Calculated properties

Calculations on FeB2(100) (space group Pnma, no. 62) with the study of adsorption in HSE06+D4 (starting from r2SCAN's structures) yield an oxygen adsorption energy E_ads at the HSE06-D4 level of -0.65 eV, a sulfur adsorption energy E_ads at the HSE06-D4 level of -2.32 eV and an oxygen adsorption energy minus sulfur adsorption energy using HSE06 with the D4 dispersion correction of 1.674 eV.